First-principles data

With PET-OMat-S (machine-learned potential), we obtain for Ca3Ag (Pm-3m) an E<sub>f</sub> of -0.06 eV/atom.
With WC, we obtain for neutral V<sub>Cu</sub> in Be<sub>4</sub>CuCd (F-43m, cubic) (24-atom cell, from the pure elements) (remark: doubtful: it includes the strain energy of another functional's geometry) an E<sub>f</sub> of 1.57 eV.